First-principles data

We ran r²SCAN on HSE06 geometries on W on Hf's site in HfO2 (Pca21) (charge -2, spin 1, about C1 symmetry, nucleus: W with 6 O at 2.09 to 2.32 Å and 1 Hf at 2.88 Å, part of the defect and with the most spin) (remark: this charge is never the stable one; the electron may be partly the host's own) and found that its net spin on the atom (in its Voronoi cell) is 1.502 electrons.